We ran DFT (LDA) on P substituting for N in Cr3CN (space group Cmcm) (1 in 6) and found that its density of states within about 0.4 eV of the Fermi level is 0.875 states/eV per atom.

We ran HISS on a (010)-oriented BiOsSe surface (space group P21/c) (12.8 Å film) and found that its ionization potential is 4.92 eV.

When Li3ClI2 (space group Imm2) is calculated with DFT-PBEsol, the volume is 27.4 Å³ per atom.

We ran DFT-r2SCAN on a (10-10)-oriented Pd6Ca2Sb3 surface (space group P-62m) (19.7 Å film) (remark: doubtful) and found that its density of states within about 0.2 eV of the Fermi level is 0.346 states/eV per atom.

We ran optB86b-vdW on PbZr2O2 (space group I4/mmm) and found that its density of states within about 0.4 eV of the Fermi level is 0.468 states/eV per atom.

We ran CHGNet 0.3.0 (machine-learned potential) on Cd2Hg (space group I4/mmm) and found that its volume is 24.0 Å³ per atom.

When a (100)-oriented ordered Cd0.4Zn0.6S surface (space group C2) (13.2 Å film) is calculated with DFT-HSE06, the mean distance to the nearest neighbour is 2.334 Å, the distance between the film's outermost nuclei is 12.70 Å and the shortest distance between two atoms is 2.156 Å.

We ran DFT-PBEsol on a (100)-oriented Ga5NP4 surface (space group Imm2) (7.4 Å film) and found that its ionization potential is 5.51 eV.

When Co2Sb3 (space group R-3c) is calculated with DFT-HSE06, the density of states within about 0.2 eV of the Fermi level is 0.490 states/eV per atom.

When BaPd2Cu3 (space group P6/mmm) is calculated with DFT-r2SCAN, the density of states within about 0.4 eV of the Fermi level is 0.287 states/eV per atom.

When Ga2Ag2SSe3 (space group C2) is calculated with HSEsol, the median energy of the optical transitions is 5.755 eV.

When a neutral Cu-on-La antisite in La2Ir3CuAl4 (space group C222) (30-atom cell, from the pure elements) is calculated with DFT-PBEsol, the formation energy is 3.37 eV.

We ran r²SCAN+D3(BJ)-ATM on Zr4AsSe3S2 (space group C2/m) (remark: doubtful: it includes the strain energy of another functional's geometry) and found that its energy of mixing from Zr4AsSe5 and Zr4AsS5 in the C2/m structure is -4.157 meV/atom.

We ran DFT-r2SCAN on Pd2LaSrAs2 (space group P-3m1) and found that its volume is 23.1 Å³ per atom.

We ran HSEsol on AlAuSc (space group P-62c) and found that its density of states within about 0.4 eV of the Fermi level is 0.335 states/eV per atom.

When the (110) surface of Zr4TiN5 (space group I4/m) (20.1 Å film) is calculated with DFT-r2SCAN, the density of states within about 0.2 eV of the Fermi level is 0.413 states/eV per atom.

When the Sc_Nb defect in niobium(II) sulfide (space group P-3m1) (1 in 18) is calculated with DFT-PBEsol, the substitution energy is -1.79 eV.

We ran r²SCAN-L on RhIr4Y2B4 (space group Fmmm) (remark: doubtful: it includes the strain energy of another functional's geometry) and found that its formation energy is -0.73 eV per atom.

When Si substituting for Al (site 2 of 3) in InAl3Te4 (space group P63mc) (1 in 18) is calculated with r²SCAN+D3(BJ), the lattice constant a is 4.125 Å, the lattice constant c is 34.86 Å, the mean distance from the doped site to its 4 nearest neighbours is 2.601 Å and the change in volume per atom is -0.698 %.

We ran DFT-r2SCAN on the Ir_Co defect in PtCo4Ti (space group F-43m) (1 in 16) (remark: doubtful) and found that its lattice constant a is 6.709 Å, its mean distance from the doped site to its 6 nearest neighbours is 2.451 Å and its change in volume per atom is 1.986 %.

When a 2D sheet of vanadium(IV) selenide (space group R3m) (3 layers) is calculated with rVV10, the theoretical band gap is 0.00 eV.

We ran r²SCAN+rVV10 on a (10-10)-oriented Al3Pd2RhZr3 surface (space group P-62m) (6.2 Å film) and found that its work function is 3.62 eV.

We ran DFT-r2SCAN on a (100)-oriented AlPd2Ba surface (space group Pmmn) (8.6 Å film) and found that its density of states within about 0.2 eV of the Fermi level is 0.441 states/eV per atom.

We ran BEEF-vdW on Pd2GdSi2 (space group Fmmm) and found that its net magnetic moment is 1.40 μB per atom.

We ran MS1 on a neutral U-on-Zn antisite in UNi4Zn (space group F-43m) (24-atom cell) and found that its density of states within about 0.4 eV of the Fermi level is 1.195 states/eV per atom, its spin polarisation near the Fermi level is 23.29 %, its net spin moment of the cell is 7.019 μB and its largest spin moment on one atom is 1.700 μB.

We ran DFT-PBEsol on a (010)-oriented FeSeS surface (space group P21/c) (13.8 Å film) (remark: doubtful: the gap is so narrow that the bands may be crossed or inverted) and found that its theoretical band gap is 0.11 eV.

We ran DFT-r2SCAN on BiSb3TeS5 (space group Pm) and found that its hole mass (harmonic mean over directions) is 1.129 m_e.

We ran optPBE-vdW on a (110)-oriented Al3Ni2Ru3Ti2 surface (space group P4mm) (8.5 Å film) (remark: doubtful: it includes the strain energy of another functional's geometry) and found that its surface energy is 2.07 J/m².

When Fe2RuCa2BaO9 (space group P3m1) is calculated with DFT-r2SCAN (remark: doubtful: the cell and its end members may not have kept one structure), the energy of mixing from Ba3RuFe2O9 and Ca3RuFe2O9 in the P-3m1 structure is 13.18 meV/atom.

When the neutral V_Se defect in Y3SeS2 (space group P-3m1) (24-atom cell) is calculated with rev-vdW-DF2, the density of states within about 0.4 eV of the Fermi level is 0.502 states/eV per atom.

When a (100)-oriented yttrium nickelate surface (space group Pnma) (11.0 Å film) is calculated with DFT-PBEsol, the density of states within about 0.2 eV of the Fermi level is 0.293 states/eV per atom and the largest spin moment on one atom is 0.437 μB.

When tin(II) sulfide (space group P4/nmm) is calculated with r²SCAN-L (remark: doubtful: it relaxed to a cell whose proportions differ from the given one's by over 8%), the formation energy is -0.48 eV per atom. As measured, SnS (Pnma) has a formation enthalpy of -100 kJ/mol, or -0.5182 eV/atom (298 K).